We ran DFT-HSE06 on Cd$_2$MgZnS$_2$Se$_2$ (space group Pm) (remark: doubtful: it includes the strain energy of another functional's geometry) and found that its energy of mixing from CdZnSSe and CdMgSSe in the Pm structure is -10.37 meV/atom.